Simulation summary

LDA run on S₄SnTa (P-6m2) (remark: doubtful: it includes the strain energy of another functional's geometry) finished: formation energy = -0.68 eV per atom
r²SCAN run on C₆GeSi₃ (Cm), [100] axis strained uniaxially by +1.2% finished: lattice parameter a = 10.27 Å, cell parameter along the b axis = 3.013 Å, c = 7.422 Å, D_calc = 3.813 g/cm³, average distance from each atom to its closest neighbor = 1.728 Å, shortest center-to-vertex distance in the Si coordination polyhedron = 1.876 Å
r2SCAN+rVV10 run on CsCl-type RuV finished: formation energy = -0.27 eV per atom
PET-MAD-S 1.6 (machine-learned potential) run on Al₂BaS₄ (I422) finished: formation energy = -1.75 eV per atom
r²SCAN run on Ag₅AlCaGa (Cmcm) finished: D_calc = 7.639 g/cm³, average distance from each atom to its closest neighbor = 2.759 Å, lattice parameter a = 5.929 Å, cell parameter along the b axis = 13.93 Å, c = 7.119 Å, mean distance between the Ag site and its first-shell neighbors = 3.045 Å
OFR2 run on Co₂FeNi₂Pt (Cm) finished: DOS near E_F (about ±0.4 eV) = 0.941 states/eV per atom, spin polarisation in the vicinity of the Fermi level = -58.12 %, maximum local spin moment = 2.904 Bohr magnetons
r²SCAN run on Ga₄SiSr₂Zn₃ (P-4m2), (001)-plane biaxial strain: +1.6% finished: lattice parameter a = 4.389 Å, c = 10.64 Å, D_calc = 5.496 g/cm³, average distance from each atom to its closest neighbor = 2.718 Å, shortest center-to-vertex distance in the Ga coordination polyhedron = 2.522 Å, maximum first-shell bond length around gallium = 2.604 Å
r²SCAN run on Cr₃Mo₃Si₂ (R-3) finished: volume per atom = 13.0 Å³ per atom
r²SCAN run on Ba2PdIn7 (P-4m2) finished: formation energy = -0.53 eV per atom
r²SCAN run on Co₂Cr (Pnma) finished: DOS near E_F (about ±0.4 eV) = 0.991 states/eV per atom, Voigt–Reuss–Hill shear modulus = 153.3 GPa, Hill-averaged Young's modulus = 391.4 GPa, Poisson's ratio (Hill) = 0.276, polycrystalline P-wave velocity = 7.371 km s⁻¹, polycrystalline shear wave velocity = 4.098 km s⁻¹
r²SCAN run on Cd₃Hg₂S₈Zn₃ (P3m1) finished: lattice parameter a = 4.018 Å, c = 26.69 Å, D_calc = 5.301 g/cm³, average distance from each atom to its closest neighbor = 2.436 Å, shortest center-to-vertex distance in the Zn coordination polyhedron = 2.320 Å, maximum first-shell bond length around zinc = 2.423 Å
LDA+U run on C32H22CuN8O4S4 (P1), at 2 GPa finished: magnetization M = 0.01 μ_B/atom